zinc-blende gallium phosphide [F-43m, no. 216], magnesium–vacancy complex (Mg_Ga–Va_P), charge +2 by r²SCAN → Bader charge of P (mean over 3 atoms 3.0 Å from the defect's centre) -1.10 e, Bader charge of Ga (mean over 3 atoms 3.6 Å from the defect's centre) 0.73 e, Bader charge of P (mean over 4 atoms 4.1 Å from the defect's centre) -0.79 e, Bader charge of Ga (mean over 3 atoms 4.7 Å from the defect's centre) 0.80 e, Bader charge of P (mean over 3 atoms 5.0 Å from the defect's centre) -0.79 e